## InGa2As2Bi (11-20) in P3m1, No. 156, 4.3 Å thick film
DFT-PBE results
VBM depth below vacuum: 4.97 eV

## In2Al4TeSe3S2, 2D slab
DFT-PBE results
remark: doubtful
VBM depth below vacuum: 5.96 eV